Computed values

When a layer of atomic F on the Ni/Si-terminated NiSi(010) surface (axes b < a < c, 5.2 F atoms/nm²) is calculated with rev-vdW-DF2 (remark: this method missed its lab check on pure metals), the mean adsorption energy per F atom (F taken from gaseous HF minus ½ H2, negative if exothermic) is -1.59 eV.
When an atomic F overlayer on Rh(100) (5.2 at./nm² of F) is calculated with BEEF-vdW on rescaled rev-vdW-DF2 geometries (remark: the same calculation in rev-vdW-DF2 missed its lab check on pure metals), the mean adsorption energy per F atom (F taken from gaseous HF minus ½ H2, negative if exothermic) is -0.12 eV.
We ran r2SCAN+rVV10 on rescaled rev-vdW-DF2 geometries on a layer of atomic F on the Si/Ti-terminated Ti5Si3(0001) surface (10.4 F atoms/nm²) (remark: the same calculation in rev-vdW-DF2 missed its lab check on pure metals; the slab may have a lower magnetic state; metastable, as a structure with one of the layer's atoms under the surface lies lower) and found that its mean adsorption energy per F atom (F taken from gaseous HF minus ½ H2, negative if exothermic) is -1.55 eV.
We ran r2SCAN+rVV10 on rescaled rev-vdW-DF2 geometries on a layer of atomic F on the Al-terminated γ-TiAl(110) surface (indices of the four-atom cell, 10.2 F atoms/nm²) (remark: the same calculation in rev-vdW-DF2 missed its lab check on pure metals; the slab may have a lower magnetic state) and found that its mean adsorption energy per F atom (F taken from gaseous HF minus ½ H2, negative if exothermic) is -1.87 eV.